LDA predicts that ordered YSc0.5In1.5Al0.5Ga0.5N4 in Cm has a mean distance from Y to its 6 nearest neighbours of 2.323 Å and a mean distance from Sc to its 6 nearest neighbours of 2.266 Å.